Computed values

Q: What does r²SCAN give for Mo5W [C2/m]?
A: The C46 is -0.5 GPa.